r2SCAN predicts that LaFeGe2 (space group P-1) has a ρ × λ (worst axis) of 60.1 ×10⁻¹⁶ Ω m².
r2SCAN gives Ba3PdAu (space group Amm2) a ρ × λ (worst axis) of 67.8 ×10⁻¹⁶ Ω m².
r2SCAN predicts that LuRuB2 (space group Pnma) has a ρ × λ (worst axis) of 24.7 ×10⁻¹⁶ Ω m².
r2SCAN+rVV10 gives Ba2AgZn3Bi4 (space group P-4m2) a ρ × λ (worst axis) of 346 ×10⁻¹⁶ Ω m².
r2SCAN gives CaIrZn3 (space group Cmcm) a ρ × λ (worst axis) of 17.3 ×10⁻¹⁶ Ω m².
r2SCAN gives La2NSe (space group R-3m) a ρ × λ (worst axis) of 32.1 ×10⁻¹⁶ Ω m².
r2SCAN gives Pr5B2C5 (space group P4/ncc) a ρ × λ (worst axis) of 53.3 ×10⁻¹⁶ Ω m².
r2SCAN predicts that TiPd2Ag (space group P4/mmm) has a ρ × λ (worst axis) of 15.4 ×10⁻¹⁶ Ω m².
r2SCAN gives Mg2RuSi (space group P6_3/mmc) a ρ × λ (worst axis) of 18.1 ×10⁻¹⁶ Ω m².
r2SCAN gives SrCrCuAs2 (space group I-4m2) a ρ × λ (worst axis) of 41.4 ×10⁻¹⁶ Ω m² and a current spin polarization of 100 %.
r2SCAN predicts that In7Ga4 (space group P-6m2) has a ρ × λ (worst axis) of 13.9 ×10⁻¹⁶ Ω m².
r2SCAN gives La2Pd2Au (space group P4/mbm) a ρ × λ (worst axis) of 16.2 ×10⁻¹⁶ Ω m².
r2SCAN+U predicts that Ca4Mn3SbO12 (space group P-1) has a ρ × λ (worst axis) of 65.3 ×10⁻¹⁶ Ω m² and a current spin polarization of 100 %.
r2SCAN gives BaCuP2 (space group Cmcm) a ρ × λ (worst axis) of 300 ×10⁻¹⁶ Ω m².
r2SCAN gives MgAu5 (space group C2/m) a ρ × λ (worst axis) of 10.9 ×10⁻¹⁶ Ω m².
r2SCAN gives La5CO4 (space group Immm) a ρ × λ (worst axis) of 19.4 ×10⁻¹⁶ Ω m².